Computed values

crystal  symmetry  system  theory  remark  result
Ba4H4Se4I3Br  Cm  -  MS-PBEl  doubtful  electron effective mass 0.77 electron masses
Ga6AlInAs7Sb  Cm  -  DFT (PBEsol)  -  formation energy -0.26 eV per atom
TiVO4  -  (110)-oriented film, about 14 Å thick ({112} on the underlying tetragonal axes), with S for the outermost O  HSE06 hybrid DFT  -  calculated band gap 0.00 eV
Zr2FePtSb2  I-42d  Fe_Pt^{×} center, 24-atom cell  DFT (PBEsol)  -  calculated widest gap near the Fermi level 0.670 eV; calculated gap between filled and empty levels 0.000 eV